We ran rev-vdW-DF2 on the dissociation of adsorbed PF₃ into adsorbed PF₂ and F on Ir(111) and found that its P-F distance in the transition state (breaking bond) is 1.95 Å, its magnitude of the transition state's imaginary frequency (rigid slab) is 151 cm-1, its net Bader charge on the adsorbate in the transition state is -0.28 e and its zero-point correction to the forward barrier is -0.06 eV.

When the decomposition of adsorbed PF₂ to adsorbed PF and adsorbed F on the silicon-terminated (101̄1) face of hexagonal MoSi₂ is calculated with rev-vdW-DF2 (remark: the surface itself rearranges), the P-F distance in the transition state (breaking bond) is 1.91 Å, the magnitude of the transition state's imaginary frequency (rigid slab) is 241 cm-1, the net Bader charge on the adsorbate in the transition state is -0.92 e and the zero-point correction to the forward barrier is -0.04 eV.

When the dissociation of adsorbed POF₃ into adsorbed PF₂O and F on Mo(110) is calculated with rev-vdW-DF2, the P-F distance in the transition state (breaking bond) is 1.96 Å, the magnitude of the transition state's imaginary frequency (rigid slab) is 86 cm-1, the net Bader charge on the adsorbate in the transition state is -1.33 e and the zero-point correction to the forward barrier is -0.01 eV.

When the dissociation of adsorbed PF₃ into adsorbed PF₂ and F on the Al/Ni-terminated NiAl(110) surface is calculated with rev-vdW-DF2, the P-F distance in the transition state (breaking bond) is 2.39 Å, the magnitude of the transition state's imaginary frequency (rigid slab) is 154 cm-1, the net Bader charge on the adsorbate in the transition state is -0.78 e and the zero-point correction to the forward barrier is -0.06 eV.

We ran rev-vdW-DF2 on the reaction PF3* → PF2* + F* on Al/Rh-terminated RhAl(110) and found that its P-F distance in the transition state (breaking bond) is 2.62 Å, its magnitude of the transition state's imaginary frequency (rigid slab) is 116 cm-1, its net Bader charge on the adsorbate in the transition state is -0.68 e and its zero-point correction to the forward barrier is -0.06 eV.

When the elementary step PF₃* → PF₂* + F* on the Ru/Si-terminated (110) surface of RuSi in the CsCl structure type is calculated with rev-vdW-DF2, the P-F distance in the transition state (breaking bond) is 2.21 Å, the magnitude of the transition state's imaginary frequency (rigid slab) is 133 cm-1, the net Bader charge on the adsorbate in the transition state is -0.54 e and the zero-point correction to the forward barrier is -0.05 eV.

When the dissociation of adsorbed PF₂ into adsorbed PF and F on Rh(111) is calculated with rev-vdW-DF2, the P-F distance in the transition state (breaking bond) is 2.16 Å, the magnitude of the transition state's imaginary frequency (rigid slab) is 210 cm-1, the net Bader charge on the adsorbate in the transition state is -0.22 e and the zero-point correction to the forward barrier is -0.04 eV.